With r2SCAN meta-GGA, we obtain for GeIn2O [I-42d] (remark: doubtful: the average over energy may be far from the value at the Fermi level itself, and can even change the other way) a density of states within about 0.2 eV of the Fermi energy of 0.096 states/eV per atom.

Calculations on the lead mercury sulfide PbHg2S3 [Cc] with DFT (PBEsol) yield a volume of 27.0 Å³ per atom.

Calculations on the potassium neptunium telluride KNp2Te6 [Immm] ((001) plane strained biaxially by +2%) with HSE06 hybrid DFT (remark: doubtful: the k-points may have missed a band edge, or a crossing of bands) yield a net magnetic moment μ of 0.78 μB per atom.

Calculations on Co7Sn intermetallic [Fm-3m] (lattice parameters set to Rh7Sn values) with PBEsol+DMFT yield a calculated electronic band gap of 0.00 eV.

With SevenNet-l3i5 (machine-learned potential), we obtain for C5GePb5Sn [Pmm2] a modulus of rigidity (Hill average) of 15.58 GPa, a VRH Young's modulus of 43.32 GPa, a νH of 0.390, an aggregate compressional wave velocity VP of 3.150 km s⁻¹, a polycrystalline transverse sound velocity of 1.337 km s⁻¹ and an elastic-constant Debye temperature TD of 164.6 K.

Calculations on MoCoIrGe [F-43m] with r2SCAN meta-GGA yield a formation energy from the elements of 0.03 eV per atom.

With r2SCAN meta-GGA, we obtain for the potassium silver mercury sulfide KAgHgS2 [C2/m] ((010) plane strained biaxially by -1.5%) (remark: doubtful) a harmonic mean of the directional hole effective masses of 0.323 m₀.

With OFR2, we obtain for ClCuI [P-1] (+1.5% strain along [100], no Poisson relaxation) a calculated electronic band gap of 0.00 eV.

With LAK, we obtain for the strontium gallium platinum oxide SrGa2PtO6 [R-3] a median optical transition energy of 7.688 eV.

With CHGNet 0.3.0 (machine-learned potential), we obtain for Ta4InGa [C2/m] (+1% biaxial strain in the (001) plane) (remark: doubtful: it relaxed to a cell whose proportions differ from the given one's by over 8%) an E_strain of 1.010 meV per atom and a ⟨σ∥⟩ (tension positive) of 0.871 GPa.

Calculations on the strontium magnesium lead nitride SrMg3PbN4 [Cm] (uniaxial strain ∥ [001]: -3%) with r2SCAN meta-GGA yield a calculated minimum direct energy gap of 0.725 eV.

Calculations on the barium calcium manganese oxide BaCaMnO4 [I4mm] (uniaxial strain ∥ [001]: +1.5%) with HSE06 hybrid DFT yield a cell parameter a of 3.788 Å, a cell length c of 13.02 Å, a volumetric mass density of 5.271 g cm⁻³, a mean nearest-neighbour distance of 2.077 Å, a min. Ca–1NN distance of 2.434 Å and a first-shell Ca bond distance (max.) of 2.985 Å.

Calculations on the yttrium indium oxide Y9In3O2 [P-3m1] with optB88-vdW (remark: doubtful: it includes the strain energy of another functional's geometry) yield a formation energy from the elements of -1.20 eV per atom.

Calculations on WC [I41/amd] with DFT (PBEsol) yield a formation energy from the elements of 0.34 eV per atom. When WC (P-6m2) is measured, the formation enthalpy is -38 kJ/mol, or -0.197 eV/atom (298 K).

With SevenNet-l3i5 (machine-learned potential), we obtain for PdIn6 intermetallic [P4/mmm] a volume of 25.4 Å³ per atom.

Calculations on ZnMgSe2 [Cm] (Cm order) with PET-OMAD-S (machine-learned potential) yield a formation energy from the elements of -0.93 eV per atom.